First-principles data

DFT-r2SCAN predicts that TiTa2Mo5 (I4/mmm, #139) (-1.6% uniaxial strain along [110]) has a V/N of 16.1 Å³/atom.
DFT-HSE06 predicts that SrNi2Ga2 (Fddd, #70) has a V/N of 18.8 Å³/atom.
DFT-r2SCAN predicts that Cu6Pb (R-3m) has a V/N of 13.9 Å³/atom.
DFT-r2SCAN predicts that YbPt5 (P6/mmm, #191) has a ΔEf of -0.70 eV per atom.
DFT-PBEsol predicts that Y4N2STe2 (C2/m, #12) (+1.6% uniaxial strain along [001], other dimensions held) has a strain energy per atom of 1.140 meV per atom and a uniaxial tensile stress (negative in compression) of 1.120 GPa.
SevenNet-0 (machine-learned potential) predicts that Mg2SnO4 (Cmc21, #36) has a V/N of 11.1 Å³/atom.
DFT-HSE06 predicts that Sc4IrAu2Zn (R-3m) has a V/N of 18.6 Å³/atom.
DFT-r2SCAN predicts that MgHgPbSnTe4 (P2/m, #10) has a ⟨dNN⟩ (Hg site, 6-fold coordination) of 3.068 Å.
B1WC gives TiSHCl (R3m, #160) (+1.6% biaxial strain in the (0001) plane, other dimensions held) a calculated direct band gap of 2.323 eV.
Experiment gives Na3SbO4 (phase not stated) a formation enthalpy of -352 kcal/mol (298 K). DFT-PBEsol predicts that Na3SbO4 (P-43n) has a ΔEf of -1.55 eV per atom.
r²SCAN+rVV10 gives ScIn3C3 (P63/mmc) (on the lattice of ScGa3C3) a hole conductivity effective mass (directional harmonic mean) of 0.280 m0.
DFT-HSE06 gives Li2CaPH (Cmcm) (remark: doubtful: it includes the strain energy of another functional's geometry) a ΔEf of -0.80 eV per atom.